{"formula": "monoclinic SnHfSi2CGe3", "sg": "Cm", "xc": "r2SCAN", "density of states within about 0.2 eV of the Fermi level [states/eV per atom]": 0.099}
{"formula": "trigonal Nb3MoC2N2", "sg": "P3m1", "xc": "BEEF-vdW", "density of states within about 0.2 eV of the Fermi level [states/eV per atom]": 0.314}
{"formula": "tetragonal NiFe5", "sg": "P4/mmm", "case": "+1.5% uniaxial strain along [001]", "xc": "PBEsol", "remark": "not the ground state", "density of states within about 0.2 eV of the Fermi level [states/eV per atom]": 0.904, "spin polarisation near the Fermi level [%]": 8.92, "largest spin moment on one atom [μB]": 2.364, "energy relative to the unstrained cell [meV/atom]": 1.877, "uniaxial stress, positive in tension [GPa]": 3.859}
{"formula": "orthorhombic Mo4NbSi", "sg": "Amm2", "xc": "HISS", "density of states within about 0.2 eV of the Fermi level [states/eV per atom]": 0.559}
{"formula": "TiNb2CN2", "sg": "P3m1", "xc": "PBEsol", "density of states within about 0.2 eV of the Fermi level [states/eV per atom]": 0.557, "spin polarisation near the Fermi level [%]": 5.37, "shear modulus (Hill average) [GPa]": 154.7, "Young's modulus (Hill average) [GPa]": 394.5, "elastic constant C11 [GPa]": 533.3, "elastic constant C12 [GPa]": 185.0}
{"formula": "trigonal Pt2Zr3HfN2", "sg": "P3m1", "xc": "vdW-DF-cx", "density of states within about 0.2 eV of the Fermi level [states/eV per atom]": 0.741}
{"formula": "trigonal Ga2Ag2S3Te", "sg": "P3m1", "case": "on the lattice of In2Ga2S3Te", "xc": "LDA", "density of states within about 0.2 eV of the Fermi level [states/eV per atom]": 0.423}
{"formula": "Sr2ScAlO6", "sg": "Fm-3m", "xc": "TM", "density of states within about 0.2 eV of the Fermi level [states/eV per atom]": 0.755}
{"formula": "NbTiSi", "sg": "I4/mmm", "xc": "HSE06", "density of states within about 0.2 eV of the Fermi level [states/eV per atom]": 0.450, "shear modulus (Hill average) [GPa]": 96.12, "Young's modulus (Hill average) [GPa]": 244.7, "elastic constant C11 [GPa]": 254.3, "elastic constant C12 [GPa]": 157.1, "elastic constant C13 [GPa]": 107.8}
{"formula": "cubic AgV3", "sg": "Pm-3n", "xc": "HSE06", "density of states within about 0.2 eV of the Fermi level [states/eV per atom]": 0.589, "spin polarisation near the Fermi level [%]": 30.90, "largest spin moment on one atom [μB]": 0.701}
{"formula": "GeSi2C2Sn", "sg": "P3m1", "case": "+1.8% shear strain between [1-100] and [11-20]", "xc": "r²SCAN+D3(BJ)", "density of states within about 0.2 eV of the Fermi level [states/eV per atom]": 0.123, "energy relative to the unstrained cell [meV/atom]": 1.340, "shear stress [GPa]": 1.456}
{"formula": "orthorhombic LaYSi2", "sg": "Amm2", "case": "on the lattice of CaLaSi2", "xc": "r2SCAN", "density of states within about 0.2 eV of the Fermi level [states/eV per atom]": 0.656, "mean Fermi velocity [10⁵ m/s]": 3.291, "Drude plasma energy (mean over directions) [eV]": 3.118, "resistivity times mean free path, ρλ (mean over directions) [10⁻¹⁶ Ω m²]": 20.52}
{"formula": "hexagonal AlAg5", "sg": "P-62m", "xc": "PBEsol", "density of states within about 0.2 eV of the Fermi level [states/eV per atom]": 0.278, "Drude plasma energy (mean over directions) [eV]": 7.527, "Drude plasma energy (in the basal plane) [eV]": 6.990, "Drude plasma energy (along c) [eV]": 8.500, "resistivity times mean free path, ρλ (mean over directions) [10⁻¹⁶ Ω m²]": 10.48, "resistivity times mean free path, ρλ (in the basal plane) [10⁻¹⁶ Ω m²]": 11.70}
{"formula": "orthorhombic AuPtRhY", "sg": "Pmmm", "xc": "WC+SOC", "density of states within about 0.2 eV of the Fermi level [states/eV per atom]": 0.747, "mean Fermi velocity [10⁵ m/s]": 3.393}
{"formula": "rhombohedral Bi4CdSb4Se", "sg": "R3m", "xc": "optB88-vdW", "density of states within about 0.2 eV of the Fermi level [states/eV per atom]": 0.128}
{"formula": "2H-niobium(IV) sulfide", "case": "+1.2% biaxial strain in the (0001) plane", "xc": "rVV10", "density of states within about 0.2 eV of the Fermi level [states/eV per atom]": 1.010, "energy relative to the unstrained cell [meV/atom]": 4.056, "mean in-plane stress, positive in tension [GPa]": 2.576}